Calculated properties

DFT-r2SCAN predicts that BGaO₄Sr (Pccn, No. 56) has a stiffness coefficient c11 of 130 GPa, a stiffness coefficient c12 of 70.8 GPa, a stiffness coefficient c13 of 52.8 GPa, a stiffness coefficient c22 of 89.1 GPa, a stiffness coefficient c23 of 33.7 GPa and a stiffness coefficient c33 of 149 GPa.